When a P–vacancy defect pair (PGe–VGe) in α-germanium (using measured cell parameters, net charge -3) is calculated with r2SCAN, the Bader charge of one Ge atom 2.5 Å from the defect center is 0.12 e, the avg. Bader charge (2 Ge sites, 2.6 Å from defect center) is 0.09 e, the avg. Bader charge (3 Ge sites, 3.0 Å from defect center) is 0.15 e, the avg. Bader charge (4 Ge sites, 4.0 Å from defect center) is -0.02 e, the avg. Bader charge (2 Ge sites, 4.1 Å from defect center) is -0.03 e and the avg. Bader charge (3 Ge sites, 4.9 Å from defect center) is -0.04 e.